DFT results

[DFT (PBEsol)] Ni12Lu2P7 [No. 174], DFT-r2SCAN optimised crystal structure: a-axis ρ₀λ figure of merit in the constant-mean-free-path approximation = 61.7 ×10⁻¹⁶ Ω m², product of bulk resistivity and electron mean free path for current along c, with constant mean free path = 13.9 ×10⁻¹⁶ Ω m², ρ×λ figure of merit (constant mean free path, from the isotropic average of the conductivity tensor) = 28.8 ×10⁻¹⁶ Ω m²
[RPBE//rev-vdW-DF2] NbI4 [No. 36] (remark: not checked against measurements): heat of formation (from solid Nb and I₂ gas) = -0.45 eV/atom
[rev-vdW-DF2] RuCl(CO) on Al-terminated RuAl(100): Ru-Cl bond length of the adsorbed species = 2.44 Å
[ωB97X-D3(BJ)] gaseous BMe(NH2)⁺, singlet, cation of: amido(methyl)boron: Hirshfeld charge on B = 0.51 e, total Hirshfeld charge of the methyl group = 0.22 e, Hirshfeld charge of the amido ligand = 0.27 e
[HSE06 + Boltzmann transport with a constant relaxation time] Li [No. 225], DFT-r2SCAN optimised crystal structure (remark: the same calculation in r2SCAN missed its lab check on Hall coefficients for a constant mean free path): low-field ordinary Hall constant at 295 K (positive if hole-like) = -1.24 ×10⁻¹⁰ m³/C
[transition-state theory on optB88-vdW//r²SCAN+rVV10] amorphous Al2O3 surface bearing 7.2 OH groups per nm², reaction Mo(CO)6 → Mo(CO)5* + CO at a full inhibitor layer of bis(dimethylamino)dimethylsilane (bound by SiMe2(NMe2)2 + H* → SiC4H12N* + C2H7N; 1.8 per nm²), 1.11 nm² periodic slab, gas held at 10 Pa (remark: not checked against measurements; one patch of a glass that a learned potential made; the slab has a lower form; with estimated vibrations): Arrhenius activation energy Ea with the adsorbed state as initial state, T = 250 °C = 1.51 eV, base-10 logarithm of the unimolecular rate constant from the adsorbed state in s⁻¹ at 250 °C = -3.0, log10(k_rev/s⁻¹) at 250 °C = 6.6, log10 γ (γ = reaction probability per collision) at 250 °C = -13.6
[r²SCAN+rVV10//rev-vdW-DF2] the reaction Al(N(CH3)2)F* → AlF* + N(CH3)2* on Al/Ni-terminated NiAl(110) (remark: the same calculation in rev-vdW-DF2 missed its lab check): forward barrier Ea,fwd, referenced to the adsorbed reactant = 1.06 eV
[DFT (PBEsol)] monoclinic (P21/c) ZrO2 with Se on 1.56% of the anion sites, no applied stress or strain, modeled with a Zr32O63Se cell: direction-averaged clamped-strain static permittivity = 21.8, ε_min^S (static, smallest principal value) = 17.6, intermediate principal component of the static permittivity tensor (clamped) = 22.6, largest principal low-frequency dielectric constant, clamped (fixed strain) = 25.1
[B2GP-PLYP-D3(BJ)//ωB97X-D3(BJ)] reaction MoO2(NH2)2(g) → MoO(NH2)2(g) + O(g) (remark: not checked against measurements; a ground state's spin is unsure): dissociation energy at 0 K = 6.94 eV
[DFT (r2SCAN)] amorphous multicomponent oxide with In, Ga and Zn cations in a mole ratio of 2:1:1, In atom (neighbours O at 1.97, 2.04, 2.07 and 2.23 Å; nearest metal In at 3.16 Å; 2.47 Å from the defect) at an O vacancy (charge +2; the missing O was bonded to 2 In and 1 Zn; nearest metals In at 2.5 Å, In at 2.5 Å, Zn at 2.6 Å, Ga at 2.7 Å and Ga at 3.4 Å) (remark: not checked against measurements; a learned potential made the glass; without the cell's charged background, about 0.2 eV higher per unit of positive charge; with the core hole its sign may differ): initial-state chemical shift of the In 1s binding energy from its mean in the defect-free film = 0.51 eV, defect-induced initial-state shift in the In 1s binding energy of the same atom = 0.73 eV
[transition-state theory on optB88-vdW//r²SCAN+rVV10] clean (110) facet of W, tetrakis(dimethylamido)molybdenum adsorbed on a full inhibitor layer of acetic acid (bound by AcOH → C2H3O2* + ½ H2; 7.4 per nm²), less one molecule per cell,, supercell area of 1.48 nm² (remark: not checked against measurements; with estimated vibrations): log10 of the rate coefficient for molecular desorption in s⁻¹ at 150 °C = 12.8
[harmonic transition-state theory on RPBE//rev-vdW-DF2] formation of SiCl* and Cl* from SiCl2* on the Ni/Si-terminated NiSi(111) slab at an initial coverage of 13.0 Si* per nm², A = 1.16 nm²: log10 of the rate constant of the forward reaction in s⁻¹ at 200 °C = 6.6, log10 of the rate constant of the forward reaction in s⁻¹ at 300 °C = 7.7, log10 of the rate constant of the forward reaction in s⁻¹ at 400 °C = 8.5, log10 of the reverse rate constant in s⁻¹ at 300 °C, per site at unit coverages = 6.4, log10 of the reactive sticking probability at 300 °C = 0.0
[PBE0-D3(BJ) on r²SCAN+rVV10 geometries] amorphous SiOCN with 11% H (modelled as Si40O40N18C10H14), one NH3 molecule, at one cell's lowest site, centred 1.99 Å from the nearest atom of the undisturbed glass, closest contact N to H 1.87 Å (remark: not checked against measurements; the glass is a bond-switching model): incorporation energy E_inc (free-gas reference, negative means bound) = -0.73 eV
[PBEsol ΔSCF on r²SCAN+rVV10 geometries] SiO2 (amorphous, dried, strained and exposed Si, free OH: 1.4/nm²), N atom (bonded to 2 C and Hf; one of 2 alike) of intact adsorbed Hf(NEtMe)4, adsorbed at a surface density of 0.69 × 10¹⁴ per cm² (remark: its lab check passed, but had no case like this; one small patch, and a learned potential made the glass; the surface is metastable, as it has a lower form; at best metastable, as a reacted form is lower): BE(N 1s) relative to E_vac of the surface prior to adsorption (single-line experimental calibration) = 403.20 eV
[RPBE//rev-vdW-DF2] N(CH3)2(ads) on O-precovered Mo(110) with an O areal density of 10.7 × 10^14 cm⁻², A = 1.12 nm² (remark: the same calculation in rev-vdW-DF2 missed its lab check on clean surfaces; the layer has a lower arrangement that the search missed): E_form (ref. CH4(g), NH3(g), H2(g)) = 2.11 eV, weakening of adsorption relative to the clean surface (positive if weaker) = 0.29 eV
[HISS] β-Ga2O3, V_O center, at the O site with 3 Ga neighbors (average distance 1.87 Å), spin moment 1 μB in the +1 charge state and 0 μB in the 0 charge state, with the +1 charge state in a metastable structure (remark: one charge is never the lowest (negative U); such barriers missed their lab check, and real ones can be far lower): Marcus activation energy for electron capture by the defect in charge state +1 = 0.23 eV
[rev-vdW-DF2] Au_3 cluster on the clean AlN(10-10) surface, most stable cluster geometry obtained, surface reaction not included (remark: the same calculation in r2SCAN+rVV10 missed its lab check): energy gain per atom on clustering of isolated adatoms (positive if clustering is favorable) = 0.61 eV, dissociation energy for loss of one atom as an isolated adatom = 0.52 eV, energy per atom relative to the bulk metal = 0.62 eV, per-atom atomisation energy of the adsorbed cluster into gas-phase atoms, leaving the clean slab = 2.75 eV
[DFT (PBEsol)] Y3ReB7 [Cmcm], r2SCAN structure, axes a < c < b: a-axis ρ₀λ figure of merit in the constant-mean-free-path approximation = 27.9 ×10⁻¹⁶ Ω m², ρ₀λ product along b (constant mean free path approximation) = 45.2 ×10⁻¹⁶ Ω m², product of bulk resistivity and electron mean free path for current along c, with constant mean free path = 41.8 ×10⁻¹⁶ Ω m², ρ×λ figure of merit (constant mean free path, from the isotropic average of the conductivity tensor) = 36.6 ×10⁻¹⁶ Ω m²
[HSE06-D3(BJ)//r²SCAN+rVV10] a-Si3N4 with 4.3 NH2/nm² and 4.3 NH/nm², etch step (*N)3Si(NH2) + HF(g) → (*N)3SiF + NH3(g) (HF replacing NH2), Si site with initial Si-N bond lengths of 1.73, 1.73, 1.79 and 1.79 Å, cleavage of the 1.73 Å bond, 1.16 nm² surface cell (remark: not checked against measurements; one patch of a glass that a learned potential made; one site of one small amorphous model; the surface is metastable, as it has a lower form): energy of adsorption before reaction (negative = favourable) = -0.94 eV
[scalar-relativistic r²SCAN] two-atom system of uncharged Al and Xe in free space, zero of energy at infinitely separated atoms, lowest electronic state obtained (remark: not checked against measurements): interatomic potential at 2 Å = 4.743 eV, interatomic potential at 2.2 Å = 2.429 eV, interatomic potential at 2.4 Å = 1.238 eV, interatomic potential at 2.6 Å = 0.616 eV, interatomic potential at 2.8 Å = 0.290 eV, interatomic potential at 3 Å = 0.120 eV
[r²SCAN+rVV10] unpassivated Ru(0001) surface, reaction aniline → NHPh* + H* (dissociative adsorption), surface supercell of 1.01 nm²: zero-point correction to Ea from the adsorbed state = -0.23 eV, ΔZPE of the transition state relative to the separated reactants = -0.25 eV, ΔZPE_ads before reaction = -0.02 eV, zero-point energy correction to the reaction energy from the separated reactants to the product = -0.18 eV
[PBE0-D3(BJ) on r²SCAN+rVV10 geometries] TiO2 with an amorphous structure, reaction Ti-O + H2 → Ti-H + H-O of one molecule with one Ti-O bond, bond selected as typical, Ti–O distance 1.92 Å, first shell of 6 O for the attacked Ti and 3 Ti for the leaving O, Ti–O–Ti angles involving the bond 102°, 160° (remark: not checked against measurements; a learned potential made the glass; the search is unsure in glasses with a metal): pre-reactive complex energy relative to the separated reactants (free molecule and empty glass) = 0.37 eV
[spin-polarized r²SCAN+rVV10 on geometries relaxed without spin] tetragonal P4mm PbTiO3(001) ferroelectric capacitor with Pd(001) electrodes under short-circuit boundary conditions, 16 cation planes thick, ending in TiO2 below and PbO above, fcc Pd strained to fit the film, abrupt single-domain model, polarized away from the top interface (remark: the same calculation in HSE06 missed its lab check; carriers spilled into the film in r2SCAN+rVV10, so barriers and fields reflect a pinned band edge, not the interface): electron Schottky barrier height with polarization pointing away from the interface = 1.40 eV, n-type Schottky barrier with polarisation pointing towards the interface = -0.04 eV, hole SBH at the interface on the tail side of the polarization vector = 0.54 eV, p-type Schottky barrier with polarisation pointing towards the interface = 1.98 eV
[ωB97M-V//ωB97X-D3(BJ)] gaseous Hf(SiH3)4, name: tetrakis(silyl)hafnium: Si 3p component of the MO emptied upon vertical ionization = 55 %, Hf 5d component of the MO emptied upon vertical ionization = 26 %, H 1s component of the MO emptied upon vertical ionization = 9 %, Si 3s component of the MO emptied upon vertical ionization = 5 %, residual weight of the vertically ionized orbital after projecting out the occupied free-atom shells = 5 %, rms radius of the hole orbital for vertical ionization = 2.5 Å